Ga-Cu compound Ga2Cu [#123] by DFT (r2SCAN) -> density of electronic states g(E) within roughly 0.2 eV on either side of the Fermi level 0.331 states/eV per atom, average electron speed at the Fermi level 11.16 10⁵ m/s